Simulation summary

Calculations on the (010) surface of LiZn2Be2AlS6 (Pna21) with DFT-r2SCAN (remark: perhaps lowered by a distortion) yield a surface energy of 0.46 J m-2.
With DFT-r2SCAN, we obtain for Sc₄Nb₄F₂₇ (P1̄) (remark: the magnetic order is undecided) a net spin moment of 0.03 μ_B/atom.